Computed values

Crystal  Case  Method  Remark  Theoretical mean energy of the lowest spin-majority Mo d level within the gap, measured from the valence-band maximum [eV]  Theoretical bottom of the lowest majority-spin Mo d level in the gap (above the valence band edge) [eV]  Theoretical upper bound of the lowest majority-spin Mo d level within the band gap, measured from the VBM [eV]  Percentage occupation of the lowest majority-spin Mo d-derived level in the band gap [%]  Share on Mo of the lowest majority-spin Mo d level in the gap [%]
Mo_Ge-doped rutile-type GeO₂ (P42/mnm) at 4.17% Ge-site occupancy (1.5×10^21 cm^-3)  periodic array of neutral dopants, at the undoped r2SCAN lattice, no spin-orbit coupling  LAK on r²SCAN geometries  not checked against measurements  0.91  0.90  0.92  100  79
Mo-doped cubic SrTiO₃ (Pm-3m) with 12.5% of the Ti sites substituted (2.1×10²¹ cm⁻³)  periodic array of neutral dopants, at the undoped r2SCAN lattice, no spin-orbit coupling  HSE06 on r²SCAN geometries  not checked against measurements; its carriers are neither clearly free nor bound  2.56  2.39  2.83  98  64
Zn₂SnO₄ (P₄₁₂₂) doped with 1.5×10^21 cm^-3 Mo on Sn sites (12.5% substitution)  periodic array of neutral dopants, at the undoped r2SCAN lattice, no spin-orbit coupling  TASK on r²SCAN geometries  not checked against measurements  1.92  1.82  2.01  100  73